{"formula": "Ni3Bi4", "sg": "C2/m", "xc": "PBE", "a-axis lattice constant [angstrom]": 13.02, "unit-cell edge length b [angstrom]": 4.185, "cell parameter along the c axis [angstrom]": 5.795, "density ρ [g/cm³]": 11.16, "mean NN distance [angstrom]": 2.737, "cell angle beta (conventional cell) [°]": 107.4}
{"formula": "ferroelectric LiTaO3", "sg": "R3c", "case": "N substituting for O, 16.7% N", "xc": "PBEsol", "a-axis lattice constant [angstrom]": 5.182, "cell parameter along the c axis [angstrom]": 13.90, "⟨dNN⟩ (dopant site, 4-fold coordination) [angstrom]": 2.148, "volumetric strain based on volume per atom [%]": 2.388}
{"formula": "ordered Mg0.5Zn0.5O", "sg": "Pmmn", "case": "-2% biaxial strain in the (010) plane", "xc": "PBEsol", "a-axis lattice constant [angstrom]": 2.948, "unit-cell edge length b [angstrom]": 4.322, "cell parameter along the c axis [angstrom]": 5.867}
{"formula": "TaNbC2", "sg": "P1", "case": "Ti substituting for Nb (site 2 of 3), 1 in 6", "xc": "PBEsol", "a-axis lattice constant [angstrom]": 3.136, "unit-cell edge length b [angstrom]": 5.431, "cell parameter along the c axis [angstrom]": 8.293, "⟨dNN⟩ (dopant site, 6-fold coordination) [angstrom]": 2.200, "volumetric strain based on volume per atom [%]": -0.764}
{"formula": "CGeSi6", "sg": "P3m1", "case": "indium replacing germanium (In(Ge)), substitution level 1/4", "xc": "PBE", "a-axis lattice constant [angstrom]": 3.696, "cell parameter along the c axis [angstrom]": 12.51, "⟨dNN⟩ (dopant site, 4-fold coordination) [angstrom]": 2.512, "volumetric strain based on volume per atom [%]": 1.220}
{"formula": "Hf2ZrC3", "sg": "Immm", "xc": "PBEsol", "a-axis lattice constant [angstrom]": 3.276, "unit-cell edge length b [angstrom]": 4.632, "cell parameter along the c axis [angstrom]": 9.830, "density ρ [g/cm³]": 10.78, "mean NN distance [angstrom]": 2.311, "shortest nearest-neighbor distance [angstrom]": 2.309}
{"formula": "Cu12AlZnBi2", "sg": "P-6m2", "case": "lead replacing bismuth (Pb(Bi)), 16.7% Pb-doped", "xc": "PBEsol", "a-axis lattice constant [angstrom]": 5.461, "cell parameter along the c axis [angstrom]": 8.434, "⟨dNN⟩ (dopant site, 12-fold coordination) [angstrom]": 2.708, "volumetric strain based on volume per atom [%]": -0.546}
{"formula": "ZrV2", "sg": "I41/amd", "case": "hafnium replacing zirconium (Hf(Zr)), doped at 1 in 8, biaxially strained by -1.2% in the (001) plane", "xc": "PBEsol", "a-axis lattice constant [angstrom]": 5.068, "cell parameter along the c axis [angstrom]": 7.397, "⟨dNN⟩ (dopant site, 16-fold coordination) [angstrom]": 3.022, "volumetric strain based on volume per atom [%]": -0.156}
{"formula": "Li5ScN2Te", "sg": "P4/mmm", "case": "Hg substituting for Sc, 1 in 4", "xc": "LDA", "a-axis lattice constant [angstrom]": 4.135, "cell parameter along the c axis [angstrom]": 7.951, "⟨dNN⟩ (dopant site, 2-fold coordination) [angstrom]": 2.157, "volumetric strain based on volume per atom [%]": 2.536}
{"formula": "tetragonal LaC2", "lab value": "a = 3.94, c = 6.572 Å (body-centred tetragonal), density 5.32 g/cm³ (CaC2 type)", "xc": "PBE", "a-axis lattice constant [angstrom]": 3.951, "cell parameter along the c axis [angstrom]": 6.575, "density ρ [g/cm³]": 5.271, "mean NN distance [angstrom]": 1.743, "shortest nearest-neighbor distance [angstrom]": 1.295}
{"formula": "Zn3SeTe2", "sg": "Cm", "case": "gallium replacing zinc (Ga(Zn)) (site 5 of 6), 8.33% Ga-doped", "xc": "PBEsol", "a-axis lattice constant [angstrom]": 15.53, "unit-cell edge length b [angstrom]": 4.242, "cell parameter along the c axis [angstrom]": 9.981, "⟨dNN⟩ (dopant site, 4-fold coordination) [angstrom]": 2.677, "volumetric strain based on volume per atom [%]": 1.162}
{"formula": "InGa3NAs3", "sg": "Pmm2", "xc": "PBE", "a-axis lattice constant [angstrom]": 3.958, "unit-cell edge length b [angstrom]": 7.847, "cell parameter along the c axis [angstrom]": 5.547, "density ρ [g/cm³]": 5.424, "mean NN distance [angstrom]": 2.258, "average distance from Ga to the nearest atom [angstrom]": 2.146}